Calculated properties

Li₂Ca(O₂)₂ in Pnnm, #58 | DFT (r2SCAN) | magnetization M 0.00 μB/atom
CaIrInH₆ in F4̄3m, #216 | DFT (r2SCAN) | magnetization M 0.00 μB/atom
Li2SrAl in Fm-3m | DFT (r2SCAN) | magnetization M 0.00 μB/atom
RaAg in Pm3̄m, #221 | DFT (r2SCAN) | magnetization M 0.00 μB/atom
RbPt₄Ge₃ in P4/mmm, #123 | DFT (r2SCAN) | magnetization M 0.00 μB/atom
Ta2Ni3 in P4/nmm | r2SCAN+rVV10 | magnetization M 0.00 μB/atom
RbK₃TiS₄ in R3m, #160 | hybrid DFT (HSE06) | magnetization M 0.00 μB/atom
LaTiNbO₆ in Pna2₁, #33 | DFT (r2SCAN) | magnetization M 0.00 μB/atom
ordered KGa₀.₇₅Al₀.₂₅SiO₄ in I4̄, #82 | DFT-PBEsol | magnetization M 0.00 μB/atom
NiScO₃ in R3, #146 | r2SCAN+U | magnetization M 0.20 μB/atom
La2MnCrO6 in C2/m | DFT (r2SCAN) | magnetization M 0.00 μB/atom
ordered Cd₀.₅Zn₀.₅GeO₃ in C2/c, #15 | DFT (r2SCAN) | magnetization M 0.00 μB/atom
CaFeH3 in Pm-3m | DFT (r2SCAN) | magnetization M 0.20 μB/atom
SrSiO2(OH)2 in Fdd2 | DFT (r2SCAN) | magnetization M 0.00 μB/atom
ZrGeTe3Se in Pmn21 | r2SCAN+rVV10 | magnetization M 0.00 μB/atom
beta-LiGaO₂ | hybrid DFT (HSE06) | magnetization M 0.00 μB/atom
RaMg(CO₃)₂ in R3̄m, #166 | DFT (r2SCAN) | magnetization M 0.00 μB/atom
Ba₃AsN in P6₃/mmc, #194 | r2SCAN+rVV10 | magnetization M 0.00 μB/atom
Tc2Pd4N in P3m1 | DFT (r2SCAN) | magnetization M 0.00 μB/atom
Ge3Si2O(PO4)6 in P-31c | DFT (r2SCAN) | magnetization M 0.00 μB/atom
Rb₂UTiO₆ in R3m, #160 | DFT (r2SCAN) | magnetization M 0.00 μB/atom
Cs₂LiAlP₂ in Ibam, #72 | r2SCAN+rVV10 | magnetization M 0.00 μB/atom
KBaSiP₂ in Fmmm, #69 | DFT (r2SCAN) | magnetization M 0.00 μB/atom
CaIn2Se4 in R-3m | r2SCAN+rVV10 | magnetization M 0.00 μB/atom